Compound; Method; Remark; Reaction enthalpy ΔHr (298 K) [kJ mol⁻¹]
abstraction reaction WCl5 + SiCl3 → WCl4 + SiCl4 in the gas phase; PBE0-D3(BJ)//ωB97X-D3(BJ); "the same calculation in ωB97M-V missed its lab check on transition metals' reaction enthalpies; strong spin-orbit coupling is left out"; -188.8